Simulation summary

r2SCAN predicts that intermetallic SrNi$_3$Zn$_2$ (P6/mmm, hexagonal) has a density of 7.12 g/cm³, an energy above competing phases of 7 meV/atom, a cohesive energy of 3.31 eV/atom and a states at Fermi level of 0.48 per eV per atom.
r2SCAN gives Cs$_2$Al$_2$Sb$_2$O$_7$ (P$\bar{3}$m1, trigonal) a density of 4.41 g/cm³, an energy above competing phases of -47 meV/atom and a cohesive energy of 4.90 eV/atom.
r2SCAN predicts that intermetallic CsPt$_2$Ag (R$\bar{3}$m, rhombohedral) has a density of 8.97 g/cm³, an energy above competing phases of 108 meV/atom, a cohesive energy of 3.82 eV/atom and a states at Fermi level of 0.34 per eV per atom.
r2SCAN+rVV10 predicts that PbSi$_2$O$_5$ (Pmn2$_1$, orthorhombic) has a density of 4.99 g/cm³ and a cohesive energy of 5.98 eV/atom.
PBE gives intermetallic BaLa$_4$Y$_5$ (P$\bar{6}$m2, hexagonal) a density of 5.22 g/cm³, an energy above competing phases of 53 meV/atom, a cohesive energy of 3.93 eV/atom and a states at Fermi level of 1.68 per eV per atom.
r2SCAN+rVV10 predicts that Li$_{12}$MgTa$_4$O$_{17}$ (lithium magnesium tantalum oxide) (I4/m, tetragonal) has a density of 6.03 g/cm³, an energy above competing phases of 47 meV/atom and a cohesive energy of 5.75 eV/atom.
r2SCAN+rVV10 predicts that CuAu-ordered CuInTe$_2$ has a density of 6.03 g/cm³, an energy above competing phases of -24 meV/atom and a cohesive energy of 3.28 eV/atom. In the lab, CuInTe2 (I-42d) shows a cohesive energy of 2.78 eV per atom (mass spectrometry). In the lab, CuInTe2 (chalcopyrite, I-42d) shows a density of 6.1 g/cm³.
r2SCAN+rVV10 predicts that intermetallic CaScPd$_2$ (Fm$\bar{3}$m, cubic) has a density of 6.48 g/cm³, an energy above competing phases of 81 meV/atom, a cohesive energy of 4.54 eV/atom and a states at Fermi level of 0.51 per eV per atom.